DFT results

fluorinated hexagonal La2O3(0001), with 15.0 F per nm², band of the La-F stretch of F bonded to three La (mixed with the symmetric La-F stretch of F bonded to two La; antisymmetric La-F stretch of F bonded to three La; one mode per cell), 1.2 nm² cell | r2SCAN+rVV10 (remark: one of several forms of this termination; less sure, as it couples to atoms that were held) | participation of the named motion in the band 30 %
hydroxylated α-Al2O3(0001), with 15.3 bridging OH per nm², band of the bend of CH bonded to two C (mixed with the skeletal bend at C bonded to two C and Si; the 8th highest in wavenumber of 9 such; one mode per cell) at the reacting site after the step O-H* + SiPh(OMe)3 → O-SiPh(OMe)2* + MeOH, 1.4 nm² cell | r2SCAN+rVV10 (remark: the product may have lower forms) | participation of the named motion in the band 40 %
SiO2(101) (α-cristobalite, 4.9 single silanols/nm²), band of the Si-O stretch of O bonded to Ga and Si (one mode per cell) at the reacting site after the step O-H* + GaMe3 → O-GaMe2* + CH4, 1.6 nm² cell | r2SCAN+rVV10 (remark: the product may have lower forms) | participation of the named motion in the band 80 %
(0001)-oriented β-Si3N4 with 6.0 NH2 and 6.0 NH surface species per nm², band of the Hf-N stretch of N bonded to two C and Hf (one mode per cell) at the reacting site before the step N-Hf(NH2)(NEtMe)2* + NH3 → N-Hf(NH2)2(NEtMe)* + HNEtMe (earlier: Hf(NEtMe)4 binds at N-H and loses NEtMe as HNEtMe, then NH3 replaces the grafted group's NEtMe with NH2, releasing HNEtMe), 1.5 nm² cell | r2SCAN+rVV10 (remark: less sure, as it couples to atoms that were held) | participation of the named motion in the band 27 %
amorphous InGaZnO4 with 6.9 OH/nm², band of the bend of OH bonded to Ga and In (one mode per cell) at the reacting site after the step O-H* + O-SiH2(NHtBu)* → (O)2SiH2* + tBuNH2 (earlier: SiH2(NHtBu)2 binds at O-H and loses NHtBu as tBuNH2), 1.2 nm² cell | r2SCAN+rVV10 (remark: one small patch, and a learned potential made the glass; the product may have lower forms) | participation of the named motion in the band 71 %
bare (110)-oriented Mo, band of the rock of CH3 bonded to Si (mixed with the rock of CH3 bonded to Mo and Si; the lower in wavenumber of 2 such; one mode per cell) at the reacting site before the step Cl* + SiMe3* → SiMe3Cl (earlier: SiMe3Cl dissociates at its bond to Cl), 1.1 nm² cell | r2SCAN+rVV10 | participation of the named motion in the band 68 %
bare (10-10) facet of AlN, band of the symmetric N-C stretch of CH3 bonded to N (mixed with the rock of CH3 bonded to N; one mode per cell) at the reacting site after the step SiMe3(NMe2) → SiMe3* + NMe2*, 0.9 nm² cell | r2SCAN+rVV10 (remark: the product may have lower forms) | participation of the named motion in the band 66 %
(110) face of zinc-blende ZnS covered with one H2S per outermost zinc atom, with one in three molecules dissociated into SH and H, band of the torsion of SH bonded to Zn (mixed with the torsion of SH2 bonded to Zn; one mode per cell) at the reacting site before the step S-H* + MoO2Cl2 → S-MoO2Cl* + HCl, 1.2 nm² cell | r2SCAN+rVV10 (remark: less sure, as it couples to atoms that were held) | participation of the named motion in the band 70 %
bare (111)-oriented Ir, band of the skeletal bend at Ti bonded to three Ir and three N (one mode per cell) at the reacting site after the step Ti(NMe2)4 → Ti(NMe2)3* + NMe2*, 1.0 nm² cell | r2SCAN+rVV10 (remark: the product may have lower forms) | participation of the named motion in the band 23 %
(2×1)-reconstructed Si(100) surface with each dimer atom capped by a single H, band of the rock of CH3 bonded to C (mixed with the Hf-N stretch of N bonded to two C and Hf; rock of CH2 bonded to C and N; the lower in wavenumber of 2 such; one mode per cell) at the reacting site after the step Si-H* + Hf(NEt2)4 → Si-Hf(NEt2)3* + HNEt2, 1.2 nm² cell | r2SCAN+rVV10 (remark: the product may have lower forms) | participation of the named motion in the band 28 %
hydroxylated monoclinic HfO2(-111) slab carrying 2.3 bridging and 2.3 terminal OH groups per square nanometer, band of the rock of CH3 bonded to C (mixed with the twist of CH2 bonded to C and S; rock of CH2 bonded to C and S; one mode per cell) at the reacting site after the step OH* + EtSH → SEt* + H2O, 1.3 nm² cell | r2SCAN+rVV10 (remark: the product may have lower forms) | participation of the named motion in the band 40 %